Calculated properties

Crystal; System; Method; Remark; Core-level In 3d binding-energy shift (relative to its element's mean in the defect-free film, mean over 16 sites) [eV]; Core-level In 3d binding-energy shift (relative to its element's mean in the defect-free film, lowest of 16 sites) [eV]; Core-level In 3d binding-energy shift (relative to its element's mean in the defect-free film, highest of 16 sites) [eV]; Scatter (1σ) of the core-level In 3d binding-energy shift (over 16 sites) [eV]; Core-level In 3d binding-energy shift (relative to its element's mean in the defect-free film, mean over the 6 sites where it's bonded to 5 O) [eV]; Core-level In 3d binding-energy shift (relative to its element's mean in the defect-free film, mean over the 10 sites where it's bonded to 6 O) [eV]
reduced-density amorphous InGaZnO4 (ρ = 5.53 g cm⁻³); random atom, defect-free; r²SCAN ΔSCF; "not checked against measurements; a learned potential made the glass"; 0.01; -0.44; 0.31; 0.19; 0.05; -0.01